{"formula": "Al3 Co1 Cu2 (11-20)", "sg": "#156", "case": "5.4 Å thick", "xc": "vdW-DF-cx", "work function [eV]": 4.20}
{"formula": "Ga3 Ir2 Ni1 Ti3 (10-10)", "sg": "#189", "case": "12.3 Å thick", "xc": "vdW-DF-cx", "work function [eV]": 4.06}